Calculated properties

Pt$_{2}$Ni [I4/mmm, no. 139]
functional: DFT-LDA
average volume per atom: 13.2 Å3/atom

NiSiGe [P4/mmm, no. 123], SL with (m, n) = (2, 2)
functional: r2SCAN meta-GGA
average volume per atom: 14.2 Å3/atom

CsKNb$_{2}$N$_{4}$ [F$\bar{4}$3m, no. 216]
functional: DFT (PBEsol)
average volume per atom: 21.4 Å3/atom

NbMoS$_{4}$ [R$\bar{3}$m, no. 166], SL with (m, n) = (2, 2)
functional: GFN1-xTB (tight binding)
remark: doubtful: it relaxed to a cell whose proportions differ from the given one's by over 8%
average volume per atom: 17.0 Å3/atom

Co2Zn2SnGe [Amm2], 1 + 1 superlattice
functional: r2SCAN meta-GGA
average volume per atom: 15.6 Å3/atom

Pt2Pd2Ni2AlGa [Pmmm], 1 + 1 superlattice
functional: PET-OMat-S (machine-learned potential)
average volume per atom: 13.8 Å3/atom

CuNiAlB$_{2}$ [Cmmm, no. 65], SL with (m, n) = (1, 1)
functional: DFT (PBEsol)
average volume per atom: 9.7 Å3/atom

BaIrS$_{2}$ [Cmcm, no. 63]
functional: PET-MAD-S 1.6 (machine-learned potential)
average volume per atom: 24.6 Å3/atom